First-principles data

With LDA, we obtain for orthorhombic MgZr3Ir2NiIn2 (Amm2) a density of states within about 0.2 eV of the Fermi level of 0.605 states/eV per atom.
With HSE06, we obtain for cubic Rb2TlAuH6 (Fm-3m) a density of states within about 0.2 eV of the Fermi level of 0.148 states/eV per atom.
With LDA, we obtain for monoclinic ReRuIr4 (P2/m) a density of states within about 0.2 eV of the Fermi level of 0.773 states/eV per atom.
Calculations on orthorhombic Fe5Si (Cmmm) with PBEsol yield a density of states within about 0.2 eV of the Fermi level of 0.851 states/eV per atom, a spin polarisation near the Fermi level of 27.65 % and a largest spin moment on one atom of 2.187 μB.
With PBEsol, we obtain for orthorhombic TiNi2 (Immm) (using the VNi2 cell parameters) a density of states within about 0.2 eV of the Fermi level of 0.736 states/eV per atom and a mean Fermi velocity of 3.627 10⁵ m/s.
With PBEsol, we obtain for EuGe2-type barium disilicide ((11-20) biaxial strain, ε = -0.75%) a density of states within about 0.2 eV of the Fermi level of 0.370 states/eV per atom, a mean Fermi velocity of 5.932 10⁵ m/s, an energy relative to the unstrained cell of 1.032 meV/atom and a mean in-plane stress, positive in tension of -0.844 GPa.
Calculations on HfPdCuIn (F-43m) with r²SCAN yield a density of states within about 0.2 eV of the Fermi level of 0.355 states/eV per atom, a mean Fermi velocity of 5.529 10⁵ m/s, a shear modulus (Hill average) of 43.96 GPa, a Young's modulus (Hill average) of 120.3 GPa, an elastic constant C11 of 175.9 GPa and an elastic constant C12 of 139.7 GPa.
With MS0, we obtain for rock-salt indium phosphide (Fm-3m) a density of states within about 0.2 eV of the Fermi level of 0.502 states/eV per atom and a mean Fermi velocity of 7.278 10⁵ m/s.
With HSE06, we obtain for trigonal In3BN2P2 (P3m1) a density of states within about 0.2 eV of the Fermi level of 0.053 states/eV per atom.
Calculations on tetragonal ordered Co3Al0.5Ga0.5 (P4/mmm) ((110) biaxial strain, ε = +0.75%) with rMS-RPBEl yield a density of states within about 0.2 eV of the Fermi level of 0.717 states/eV per atom, a spin polarisation near the Fermi level of -52.10 % and a largest spin moment on one atom of 1.668 μB.
Calculations on V2OF5 (C2) with r²SCAN (remark: doubtful: the run may have ended in a false, metastable or unconverged electronic or spin state) yield a density of states within about 0.2 eV of the Fermi level of 0.429 states/eV per atom.
With BEEF-vdW, we obtain for rhombohedral Cu3Tl2SeS (R3m) a density of states within about 0.2 eV of the Fermi level of 0.308 states/eV per atom.